{"formula": "Y2ScInN4", "sg": "R-3m, rhombohedral", "xc": "vdW-DF-cx", "remark": "doubtful: it includes the strain energy of another functional's geometry", "heat of formation [eV/atom]": -1.5}
{"formula": "TlMnO3", "sg": "R3c, rhombohedral", "xc": "LDA", "remark": "doubtful: it includes the strain energy of another functional's geometry", "heat of formation [eV/atom]": -1.4}